DFT results

When CsNd$_{2}$CuS$_{4}$ in Cmcm, No. 63 is calculated with r2SCAN+rVV10 shifted to the HSE06 gap, the refractive index for 589 nm light polarised parallel to the a-axis is 2.58, the index of refraction for b-polarized light (589 nm) is 2.45 and the n (E ∥ c, λ = 589 nm) is 2.66.
When Hg2(H4TeO6)(H6TeO6)·2H2O in P-1 is calculated with r2SCAN+rVV10 shifted to the HSE06 gap, the refractive index for 589 nm light polarised at an angle of 46° to the a-axis is 1.72, the refractive index at 589 nm in a direction 45° from the b axis is 1.75 and the refractive index for 589 nm light polarised at an angle of 51° to the a-axis is 1.91.
When Nd$_{3}$FeGaSe$_{7}$ in P6$_{3}$, No. 173 is calculated with r2SCAN shifted to the HSE06 gap, the ordinary-ray index of refraction at a wavelength of 589 nm is 2.73 and the n (E ∥ c, λ = 589 nm) is 2.78.
When Li$_{4}$P$_{2}$O$_{7}$ in P2$_{1}$/c, No. 14 is calculated with r2SCAN shifted to the HSE06 gap, the index of refraction for b-polarized light (589 nm) is 1.53, the n(589 nm) at 11° from c is 1.54 and the refractive index for 589 nm light polarised at an angle of 44° to the a-axis is 1.55.